DFT results

r2SCAN with HSE06 band edges run on NbCr2/6H-SiC(0001) (remark: this method failed its lab check) finished: Schottky barrier height for electrons = 0.98 eV, Schottky barrier height for holes = 1.93 eV
r2SCAN with HSE06 band edges run on TaC/ZnO(10-10) (remark: this method failed its lab check) finished: Schottky barrier height for electrons = -0.19 eV, Schottky barrier height for holes = 2.69 eV
r2SCAN+rVV10 with HSE06 band edges run on Rh(001) in contact with YAlO3(100) finished: Schottky barrier height for electrons = 3.71 eV
r2SCAN with HSE06 band edges run on ZrAl3/4H-SiC(0001) (remark: this method failed its lab check) finished: Schottky barrier height for electrons = 1.01 eV, Schottky barrier height for holes = 2.13 eV
r2SCAN+rVV10 with HSE06 band edges run on P-6m2 TaN(10-11) on P2/c YTaO4(010) (remark: this method failed a lab check: a barrier's change between two metals on one substrate) finished: Schottky barrier height for electrons = 0.35 eV, Schottky barrier height for holes = 5.28 eV
r2SCAN+rVV10 with HSE06 band edges run on chalcopyrite-type ZnSnSb2(110) with a body-centered cubic W(110) overlayer (remark: this method failed a lab check: a barrier's change between two metals on one substrate) finished: Schottky barrier height for electrons = 0.12 eV, Schottky barrier height for holes = 0.24 eV
r2SCAN with HSE06 band edges run on Ti3Ir/F-terminated diamond(001) (remark: this method failed its lab check) finished: Schottky barrier height for electrons = 0.31 eV, Schottky barrier height for holes = 4.99 eV
r2SCAN+rVV10 with HSE06 band edges run on Zr(0001) in contact with Li2O(110) finished: Schottky barrier height for electrons = 2.43 eV
r2SCAN with HSE06 band edges run on Pt2Si on GaSb(110) (remark: this method failed a lab check: a barrier's change between two contacts on one III–V crystal; this method failed a lab check: a barrier's change between two nitrides or other such compounds on Si or Ge) finished: Schottky barrier height for electrons = 0.25 eV, Schottky barrier height for holes = 0.28 eV
r2SCAN+rVV10 with HSE06 band edges run on P63/mmc Tl(10-11) on R-3m RbSmS2(0001) (remark: this method failed a lab check: a barrier's change between two metals on one substrate; 4f levels left out) finished: Schottky barrier height for electrons = 2.79 eV, Schottky barrier height for holes = 0.30 eV
r2SCAN+rVV10 with HSE06 band edges run on monoclinic Ga2O3(100) with a rhombohedral PdCoO2(01-12) overlayer (remark: this method failed a lab check: a barrier's change between two metals on one substrate) finished: Schottky barrier height for electrons = 0.63 eV, Schottky barrier height for holes = 3.54 eV; vs experiment: PdCoO2 on Ga2O3 (β): Schottky barrier for electrons = 1.8 eV (single crystal, (-201) face, approximate, polar interface)
r2SCAN+rVV10 with HSE06 band edges run on monolayer SnS2 on RuO2(110) (remark: this method failed a lab check: a barrier's change between two contacts, against spectra) finished: Schottky barrier height for electrons = 0.641 eV, Schottky barrier height for holes = 1.822 eV
r2SCAN run on Si substituting for Ga or In at the TiN(001)/In0.5Ga0.5As(001) interface, 1.44 × 10¹⁴ atoms per square centimeter (remark: a nearly equal site gives another shift; the Fermi level reaches a band edge; an idealized interface; this method failed its lab check on Si and Ge) finished: n-type SBH = -0.30 eV, barrier height for hole injection from the contact = 0.59 eV
r2SCAN+rVV10 with HSE06 band edges run on hexagonal WSe2(0001) with a bct In(101) overlayer (remark: this method failed a lab check: a barrier's change between two metals on one substrate) finished: Schottky barrier height for electrons = 0.29 eV, Schottky barrier height for holes = 1.12 eV
r2SCAN with HSE06 band edges run on NiGa on InAs(110) (remark: this method failed a lab check: a barrier's change between two contacts on one III–V crystal; this method failed a lab check: a barrier's change between two nitrides or other such compounds on Si or Ge) finished: Schottky barrier height for electrons = -0.45 eV, Schottky barrier height for holes = 0.69 eV
r2SCAN with HSE06 band edges run on ErSi/Ge(110) (remark: 4f levels left out) finished: Schottky barrier height for electrons = 0.44 eV, Schottky barrier height for holes = 0.22 eV
r2SCAN+rVV10 with HSE06 band edges run on monoclinic CaGa4O7(110) with a WC-type ZrTe(10-10) overlayer (remark: this method failed a lab check: a barrier's change between two metals on one substrate) finished: Schottky barrier height for electrons = 1.76 eV, Schottky barrier height for holes = 2.72 eV
r2SCAN with HSE06 band edges run on Yb/InAlP2(001) (remark: this method failed a lab check: a barrier's change between two contacts on one III–V crystal; this method failed a lab check: a barrier's change between two nitrides or other such compounds on Si or Ge) finished: Schottky barrier height for electrons = 0.61 eV, Schottky barrier height for holes = 1.62 eV
r2SCAN+rVV10 with HSE06 band edges run on single-layer WSe2 in contact with HfTe2 (remark: this method failed a lab check: a barrier's change between two contacts, against spectra) finished: Schottky barrier height for electrons = 1.336 eV, Schottky barrier height for holes = 0.413 eV
r2SCAN+rVV10 with HSE06 band edges run on hexagonal ZnO(0001)A with a tetragonal Sn(100) overlayer (remark: this method failed a lab check: a barrier's change between two metals on one substrate) finished: Schottky barrier height for electrons = -0.03 eV, Schottky barrier height for holes = 2.55 eV
r2SCAN with HSE06 band edges run on RhSi/InGaAs2(110) (remark: this method failed a lab check: a barrier's change between two contacts on one III–V crystal; this method failed a lab check: a barrier's change between two nitrides or other such compounds on Si or Ge) finished: Schottky barrier height for electrons = 0.06 eV, Schottky barrier height for holes = 0.46 eV
r2SCAN+rVV10 with HSE06 band edges run on cubic CdS(110) with a tetragonal PdHg(110) overlayer (remark: this method failed a lab check: a barrier's change between two metals on one substrate) finished: Schottky barrier height for electrons = 0.35 eV, Schottky barrier height for holes = 1.76 eV
r2SCAN with HSE06 band edges run on V3B2/ZnO(0001) (remark: this method failed its lab check) finished: Schottky barrier height for electrons = -0.75 eV, Schottky barrier height for holes = 3.25 eV
r2SCAN with HSE06 band edges run on Ni2Si/Si(110), with interfacial Er (remark: this method failed its lab check; 4f levels left out) finished: Schottky barrier height for electrons = 0.39 eV, Schottky barrier height for holes = 0.73 eV
HSE06 run on C_(Ge,Si) at the PtSi(110)/Si0.5Ge0.5(111) interface, 1.25 × 10¹⁴ atoms per square centimeter (remark: another sort of site lies lower; the Fermi level reaches a band edge; an idealized interface; the same calculation in r2SCAN failed its lab check) finished: n-type SBH = 0.98 eV, barrier height for hole injection from the contact = -0.06 eV
r2SCAN+rVV10 with HSE06 band edges run on tetragonal AgTcO4(001) with a rhombohedral Sb(0001) overlayer (remark: this method failed a lab check: a barrier's change between two metals on one substrate) finished: Schottky barrier height for electrons = 0.26 eV, Schottky barrier height for holes = 2.26 eV
r2SCAN with HSE06 band edges run on Sr5Ge3/GaAs(001) (remark: this method failed its lab check) finished: Schottky barrier height for electrons = 0.82 eV, Schottky barrier height for holes = 0.41 eV
r2SCAN+rVV10 with HSE06 band edges run on tetragonal AgInS2(110) with a hexagonal TaSi2(10-10) overlayer (remark: this method failed a lab check: a barrier's change between two metals on one substrate) finished: Schottky barrier height for electrons = 0.12 eV, Schottky barrier height for holes = 1.33 eV
r2SCAN+rVV10 with HSE06 band edges run on tetragonal TmOI(001) with a B1 NdSb(100) overlayer (remark: this method failed a lab check: a barrier's change between two metals on one substrate; 4f levels left out) finished: Schottky barrier height for electrons = 1.18 eV, Schottky barrier height for holes = 2.83 eV
r2SCAN+rVV10 with HSE06 band edges run on P42/mnm IrO2(100) on Pnma MoO3(100) (remark: this method failed a lab check: a barrier's change between two metals on one substrate) finished: Schottky barrier height for electrons = 0.76 eV, Schottky barrier height for holes = 2.44 eV
r2SCAN with HSE06 band edges run on GdSi/ZnTe(001) (remark: this method failed a lab check: a barrier's change between two contacts on one III–V crystal; this method failed a lab check: a barrier's change between two nitrides or other such compounds on Si or Ge; 4f levels left out) finished: Schottky barrier height for electrons = 1.00 eV, Schottky barrier height for holes = 0.96 eV
r2SCAN+rVV10 with HSE06 band edges run on Cr(110) in contact with Sr-terminated SrHfO3(101) finished: Schottky barrier height for electrons = 1.83 eV